According to ωB97M-V//ωB97X-D3(BJ), the pre-reaction complex of the gas-phase ligand exchange ScCl3 + Si2H6 → ScHCl2 + SiH3SiH2Cl (multiplicity: singlet) (remark: not checked against measurements) has an enthalpy at 298 K relative to the separated reactants of -47.0 kJ/mol.